Simulation summary

DFT (PBEsol) predicts that tetragonal B2Fe2Y [I4/mmm] has a mass per unit volume of 6.23 g/cc and a density of states at the Fermi level of 0.59 per eV per atom.
DFT (r2SCAN) predicts that monoclinic AgCdO4V [Cm] has a magnetic moment per atom of 0.0 μB/atom.
DFT (r2SCAN) gives ZrTiO4 [P2/c] a V/N of 11 A^3/atom.
phonons alone in PBEsol, at 300 K gives orthorhombic RhSi3Th2 [Imm2] an electron mean free path λ (300 K) of 6.1 nm.